formula  symmetry  system  method  remark  result
cubic TiN  Fm-3m, no. 225  phosphorus trapped by the titanium vacancy, P coordinated by 3 N, vacancy formation energy included, P from PH3 releasing H2, removed Ti referenced to elemental Ti  r2SCAN+rVV10 on rescaled r2SCAN geometries  not checked against measurements  dissolution energy neglecting zero-point vibrations 6.24 eV; ZPE-corrected solution energy (ZPE from r2SCAN) 6.07 eV
amorphous-phase Y2Si2O7  -  one N2 molecule, at the minimum-energy site of one simulation cell, centre 2.23 Å from the closest atom of the guest-free glass, closest contact N···O = 2.57 Å  PBE0-D3(BJ) on r2SCAN+rVV10 geometries  not checked against measurements; a learned potential made the glass; bonds of the glass change  solution energy (relative to the free gas, negative if bound) 0.39 eV
cubic Al3Sc  Pm-3m, no. 221  Re-for-Al substitution, element-rich limits at μ_i = μ_i(pure element) or where a vacancy formation energy reaches zero, other compounds neglected  optB86b-vdW on r2SCAN geometries  not checked against measurements  Re impurity formation energy in the Al-rich limit, referenced to bulk Re 0.61 eV; Re impurity formation energy in the Sc-rich limit, referenced to bulk Re -0.03 eV
hexagonal Ti3SiC2  P63/mmc, no. 194  Sb-for-Si substitution  DFT-r2SCAN  not checked against measurements  defect formation energy of dissolved Sb, chemical potentials fixed by bulk Sb and bulk Si 0.34 eV
orthorhombic ZrSi2  Cmcm, no. 63  Hf-for-Si substitution, most stable of the symmetry-inequivalent sites  optB86b-vdW on r2SCAN geometries  not checked against measurements  defect formation energy of dissolved Hf, chemical potentials fixed by bulk Hf and bulk Si 1.26 eV
Mo3Si  Pm-3n  interstitial Zn  PBEsol on r2SCAN geometries  not checked against measurements  Zn defect formation energy (reference: elemental bulk Zn) 5.99 eV
trigonal Ta2C  P-3m1, no. 164  Sb-for-Ta substitution  DFT-r2SCAN  not checked against measurements  defect formation energy of dissolved Sb, chemical potentials fixed by bulk Sb and bulk Ta 4.22 eV
Ni2Si  Pnma  Mo on Si's site  PBEsol on r2SCAN geometries  not checked against measurements  defect formation energy of dissolved Mo, chemical potentials fixed by bulk Mo and bulk Si 2.98 eV
orthorhombic TiSi2  Cmcm, no. 63  nitrogen trapped by the titanium vacancy, N coordinated by 3 Si and 1 Ti, vacancy formation energy included, N referenced to N2 gas and removed Ti to elemental Ti  RPBE on rescaled r2SCAN geometries  not checked against measurements  dissolution energy neglecting zero-point vibrations 3.11 eV; ZPE-corrected solution energy (ZPE from r2SCAN) 3.15 eV
single Mo interstitial in amorphous SiOₓ, x = 1.75  -  charge +1, Fermi level at the gap centre, ⟨lowest-energy site⟩ averaged over the simulation cells  r2SCAN+rVV10 on r2SCAN geometries  not checked against measurements; the glass is a bond-switching model  formation energy in the Mo-rich limit (bulk Mo reference) 4.74 eV; solution energy (atomic Mo reference) -1.25 eV
cobalt interstitial in amorphous GeO2  -  for q = 0, averaged over cells with only the lowest-energy site of each counted  DFT-r2SCAN  not checked against measurements; a learned potential made the glass  formation energy in the Co-rich limit (bulk Co reference) 0.55 eV; solution energy (atomic Co reference) -4.08 eV
Ni2Al3  P-3m1  Zr on Al's site, the lowest of the inequivalent sites, rich limits set by the pure elements or spontaneous vacancies, ignoring other compounds  DFT-r2SCAN  not checked against measurements  Zr impurity formation energy in the Ni-rich limit, referenced to bulk Zr 0.14 eV; Zr impurity formation energy in the Al-rich limit, referenced to bulk Zr 1.21 eV
hexagonal TaN  P-62m, no. 189  carbon trapped by the tantalum vacancy, the lowest of the inequivalent Ta sites, C next to 1 N, host N displaced off the lattice sites, including the vacancy's formation, C taken from CH4 with release of H2, removed Ta referred to the pure element  RPBE on rescaled r2SCAN geometries  not checked against measurements; a site further from the vacancy may bind it more  dissolution energy neglecting zero-point vibrations 6.60 eV; ZPE-corrected solution energy (ZPE from r2SCAN) 6.08 eV
cubic HfN  Fm-3m, no. 225  Mg interstitial defect  DFT-r2SCAN  not checked against measurements  Mg defect formation energy (reference: elemental bulk Mg) 9.73 eV
single Ag impurity in carbon-doped silicon oxide (SiCOH) with 25% CH2 bridging  -  charge +1, Fermi level at the gap centre, ⟨lowest-energy site⟩ averaged over the simulation cells  HSE06 on r2SCAN geometries  not checked against measurements; the glass is a bond-switching model  solution energy (atomic Ag reference) -0.42 eV
an extra Ir atom in amorphous GeO2  -  charge +1, Fermi level at mid-gap, mean over cells' lowest sites  HSE06 on r2SCAN geometries  not checked against measurements; a learned potential made the glass  solution energy (atomic Ir reference) -4.05 eV
CoSi2  Fm-3m  Nb on Co's site  RPBE on r2SCAN geometries  not checked against measurements  defect formation energy of dissolved Nb, chemical potentials fixed by bulk Nb and bulk Co 2.53 eV
NiSi  Pnma  Br trapped at a vacancy of Si, Br next to 6 Ni and 2 Si, including the vacancy's formation, Br taken from HBr with release of H2, removed Si referred to the pure element  DFT-r2SCAN  not checked against measurements  dissolution energy neglecting zero-point vibrations 3.72 eV; solution energy E_sol including zero-point energy 3.73 eV
Ta2AlC  P63/mmc  Sn on Al's site  optB86b-vdW on r2SCAN geometries  not checked against measurements  defect formation energy of dissolved Sn, chemical potentials fixed by bulk Sn and bulk Al 0.60 eV
cubic Ni3Si  Pm-3m, no. 221  Sn-for-Si substitution  DFT-r2SCAN  not checked against measurements  defect formation energy of dissolved Sn, chemical potentials fixed by bulk Sn and bulk Si 1.60 eV
tetragonal IrO2  P42/mnm, no. 136  nitrogen trapped by the iridium vacancy, N with 1 O neighbours, host O displaced off lattice sites, vacancy formation included, N from N2 gas, removed Ir referenced to the pure element  r2SCAN+rVV10 on rescaled r2SCAN geometries  not checked against measurements  dissolution energy neglecting zero-point vibrations 5.13 eV; ZPE-corrected solution energy (ZPE from r2SCAN) 5.21 eV
tungsten interstitial in amorphous GeSe  -  for q = 0, averaged over cells with only the lowest-energy site of each counted  HSE06 on r2SCAN geometries  not checked against measurements; a learned potential made the glass  solution energy (atomic W reference) -6.53 eV
Hf  P63/mmc  interstitial Ni  RPBE on r2SCAN geometries  not checked against measurements  Ni defect formation energy (reference: elemental bulk Ni) 1.18 eV
Mo2C  Pbcn  Ta on Mo's site, rich limits set by the pure elements or spontaneous vacancies, ignoring other compounds  RPBE on r2SCAN geometries  not checked against measurements  Ta impurity formation energy in the Mo-rich limit, referenced to bulk Ta -0.76 eV; Ta impurity formation energy in the C-rich limit, referenced to bulk Ta -1.04 eV